{"formula": "amorphous SiO2 surface with 4.1 OH groups per nm²", "case": "band of the umbrella of CH3 bonded to N (mixed with the antisymmetric deformation of CH3 bonded to N; 4 modes per cell) at the reacting site before the step O-H* + O-Hf(C5H5)(NMe2)2* → (O)2Hf(C5H5)(NMe2)* + HNMe2 (earlier: HfCp(NMe2)3 binds at O-H and loses NMe2 as HNMe2), cell area 1.5 nm²", "xc": "r²SCAN+rVV10", "remark": "such values missed their lab check in r2SCAN+rVV10; one small patch, and a learned potential made the glass", "harmonic wavenumber (intensity-weighted mean) [cm-1]": 1444, "harmonic wavenumber with D in place of H [cm-1]": 1075}
{"formula": "gaseous TiHF2⁺", "case": "singlet, cation of: difluorohydridotitanium", "xc": "ωB97X-D3(BJ)", "harmonic wavenumber (mode 1 of 6 in ascending order) [cm-1]": 203, "harmonic wavenumber (mode 2 of 6 in ascending order) [cm-1]": 377, "harmonic wavenumber (mode 3 of 6 in ascending order) [cm-1]": 567, "harmonic wavenumber (mode 4 of 6 in ascending order) [cm-1]": 864, "harmonic wavenumber (mode 5 of 6 in ascending order) [cm-1]": 908, "harmonic wavenumber (mode 6 of 6 in ascending order) [cm-1]": 1963}
{"formula": "beta-Ga2O3", "sg": "C2/m", "case": "Be on Ga's site next to C on O's site, charge +3, at a 6-fold site of Ga and a 4-fold site of O, C1 but nearly Cs symmetry, local vibrational mode: the 3rd highest of 3, mainly a stretch of O-Be", "xc": "HSE06 at r²SCAN's lattice", "remark": "its lab check passed, but had no case like this", "harmonic wavenumber [cm-1]": 905}
{"formula": "H-terminated Ge(100)-(2×1) (one H per dimer atom)", "case": "band of the skeletal bend at N bonded to two C and Hf (mixed with the skeletal bend at Hf bonded to Ge and three N; torsion of CH3 bonded to N; one mode per cell) at the reacting site after the step Ge-H* + Hf(NMe2)4 → Ge-Hf(NMe2)3* + HNMe2, cell area 1.3 nm²", "xc": "r²SCAN+rVV10", "remark": "the product may have lower forms", "harmonic wavenumber [cm-1]": 300}
{"formula": "Si", "case": "pair made of C at an interstitial site and O at an interstitial site, charge 0, Cs symmetry, local vibrational mode: the 2nd highest of 5", "xc": "RPBE at r²SCAN's lattice", "harmonic wavenumber (64-site cell, one k-point) [cm-1]": 832}
{"formula": "fluorinated anatase TiO2(101), with 5.2 terminal F and 5.2 bridging F per nm²", "case": "band of the Ti-F stretch of F bonded to Ti (one mode per cell), cell area 1.2 nm²", "xc": "r²SCAN+rVV10", "remark": "such values missed their lab check in r2SCAN+rVV10; noisy force constants", "harmonic wavenumber [cm-1]": 790}
{"formula": "4H-SiC", "case": "pair made of Cl substituting for C and P substituting for C, 4H polytype, charge -1, C1 symmetry, local vibrational mode: the 2nd highest of 2, in a phonon gap", "xc": "HSE06 at r²SCAN's lattice", "remark": "its lab check passed, but had no case like this", "harmonic wavenumber [cm-1]": 648}
{"formula": "hydroxylated (-111) surface of monoclinic HfO2 with 2.3 terminal OH/nm² and 2.3 bridging OH/nm²", "case": "band of the Mo-Cl stretch of Cl bonded to Mo (mixed with the skeletal bend at Hf bonded to seven O; 2 modes per cell) at the reacting site after the step O-H* + MoO2Cl2 → O-MoO2Cl* + HCl, cell area 1.3 nm²", "xc": "r²SCAN+rVV10", "remark": "such values missed their lab check in r2SCAN+rVV10; the product may have lower forms; less sure, as it couples to atoms that were held", "harmonic wavenumber (intensity-weighted mean) [cm-1]": 418, "harmonic wavenumber with D in place of H [cm-1]": 415}